Calculated properties

Within PBE, AlInSc3N5 in R3m (remark: doubtful: it includes the strain energy of another functional's geometry) is found to have a formation energy of -1.23 eV per atom. Al5CuNbW in P4/mmm was studied in SevenNet-l3i5 (machine-learned potential), where its formation energy equals -0.21 eV per atom. Within MACE-MPA-0 (machine-learned potential), PtNb3Si4 in Pm is found to have a formation energy of -0.44 eV per atom. Within SCAN, WVHfC2 in R3m is found to have a formation energy of -0.46 eV per atom.